DFT results

Task: estimate the TPSS result for orthorhombic intermetallic MnCoNi6 in Pmm2.
Answer: electronic DOS in a window of about ±0.2 eV centered on the Fermi energy 1.106 states/eV per atom, spin polarisation in the vicinity of the Fermi level -60.93 % and maximum spin magnetic moment on a single atom 3.187 Bohr magnetons

Task: estimate the PBEsol result for InGa4P2As3 in Imm2.
Answer: mean atomic volume 22.6 A^3/atom